First-principles data

1. 3C-SiC, nickel at the silicon position (NiSi), 3C polytype, charge -1, spin 3/2, about Td symmetry, nucleus: Si with 4 C at 1.88 to 1.89 Å, 6.16 Å from the atom with the most spin, mean of 12 alike: DD-PBE0 on HSE06 geometries Voronoi atomic spin population ρ 0.002 electrons
2. bare Cu(100), ordered monolayer of the alcohol C12H26O (R-OH → RO* + ½ H2, R = dodecyl), 3.94 molecules per nm², 1 per cell: optB88-vdW on rev-vdW-DF2 geometries (remark: not checked against measurements) SAM formation energy per molecule vs the unfunctionalized surface and gas-phase precursor (negative if exothermic) -1.78 eV